DFT results

Calculations on Ca<sub>3</sub>Pd<sub>3</sub>Ag (space group Cmcm, No. 63) with r²SCAN yield a states at the Fermi level of 0.37 per eV per atom.
Calculations on Ca<sub>2</sub>YS<sub>3</sub> (space group Immm, No. 71) with r²SCAN yield a nearest neighbours (Y–S) of 2.78 Å and a nearest neighbours (Ca–S) of 2.81 Å.
With r²SCAN, we obtain for Ba<sub>5</sub>PdAu<sub>2</sub>N (space group Cmc2<sub>1</sub>, No. 36) a nearest neighbours (Ba–N) of 2.41 Å, a nearest neighbours (Ba–Pd) of 3.16 Å and a nearest neighbours (Ba–Au) of 3.27 Å.
With r²SCAN, we obtain for LaNiRu<sub>2</sub>Ga<sub>4</sub> (space group R-3m, No. 166) a bulk modulus of 123 GPa.